First-principles data

Compound; Case; Method; Remark; Result
clean Si(100)-p(2×2) asymmetric-dimer surface after addition of 13.5 F/nm²; one impact of a neutral 50 eV Ar atom, incident along the normal, aimed at a point 0.1 Å from the middle of the widest gap between the top atoms, on a line that passes 1.44 Å from F 0.5 Å below the top and 0.89 Å from Si 3.5 Å below the top, slab at 0 K, depths below the host's highest atom, negative above it; r2SCAN molecular dynamics; one trajectory, not a mean; "E_kin,slab(t = 26.8 fs) 4.01 eV; E_kin,slab(t = 31.4 fs) 4.69 eV; E_kin,slab(t = 39 fs) 14.34 eV; E_kin,slab(t = 95.3 fs) 8.57 eV; E_kin,slab(t = 221.3 fs) 5.02 eV; E_kin,slab(t = 347.3 fs) 3.52 eV"
reconstructed F-terminated amorphous Al2O3; one impact of a neutral 50 eV Ar atom, incident along the normal, aimed at a point 0.1 Å from the highest Al atom, on a line that passes 0.84 Å from F 1.3 Å above the top and 0.10 Å from Al at the top, slab at 0 K, depths below the host's highest atom, negative above it; r2SCAN molecular dynamics; "one trajectory, not a mean; a learned potential made the glass"; E_kin,slab(t = 511.5 fs) 8.53 eV
non-crystalline SiO2 with Si-CH3 groups at 4.1 per nm²; one impact of a neutral 25 eV Ar atom, incident along the normal, aimed at a point 0.1 Å from the middle of the widest gap between the top atoms, on a line that passes 1.83 Å from O 1.7 Å below the top and 1.53 Å from O 2.5 Å below the top, slab at 0 K, depths below the host's highest atom, negative above it; r2SCAN molecular dynamics; "the total energy wasn't well conserved; one trajectory, not a mean; a learned potential made the glass"; "E_kin,slab(t = 1.2 fs) 0.00 eV; E_kin,slab(t = 7.1 fs) 0.00 eV; E_kin,slab(t = 13 fs) 0.01 eV; E_kin,slab(t = 19 fs) 0.04 eV; E_kin,slab(t = 25.2 fs) 0.25 eV; E_kin,slab(t = 31.7 fs) 1.13 eV"
hydroxylated m-HfO2(-111) (2.3 terminal + 2.3 bridging OH nm⁻²) after 3.1 nm⁻² OH → Cl exchanges; one impact of a neutral 25 eV Ar atom, incident along the normal, on a line that passes 0.33 Å from Hf 1.4 Å below the top and 1.66 Å from O 0.9 Å below the top, slab at 0 K, depths below the host's highest atom, negative above it; r2SCAN molecular dynamics; one trajectory, not a mean; "E_kin,slab(t = 38 fs) 10.85 eV; E_kin,slab(t = 47 fs) 9.32 eV; E_kin,slab(t = 56 fs) 7.07 eV; E_kin,slab(t = 65 fs) 5.31 eV; E_kin,slab(t = 83 fs) 5.28 eV; E_kin,slab(t = 92 fs) 4.54 eV"
clean Mo(110); one impact of a neutral 50 eV Ar atom, incident along the normal, on a line that passes 1.56 Å from Mo at the top and 1.68 Å from Mo at the top, slab at 0 K, depths below the host's highest atom, negative above it; r2SCAN molecular dynamics; one trajectory, not a mean; "E_kin,slab(t = 134 fs) 7.50 eV; E_kin,slab(t = 178.3 fs) 11.53 eV; E_kin,slab(t = 644.8 fs) 7.94 eV"
clean Cu(111); one impact of a neutral 50 eV Ar atom, incident at 30° from the normal, on a line that passes 0.53 Å from Cu at the top and 1.92 Å from Cu at the top, slab at 0 K, depths below the host's highest atom, negative above it; r2SCAN molecular dynamics; one trajectory, not a mean; "E_kin,slab(t = 0.8 fs) 0.00 eV; E_kin,slab(t = 5 fs) 0.00 eV; E_kin,slab(t = 9.2 fs) 0.00 eV; E_kin,slab(t = 13.4 fs) 0.00 eV; E_kin,slab(t = 17.6 fs) 0.02 eV; E_kin,slab(t = 22.1 fs) 0.64 eV"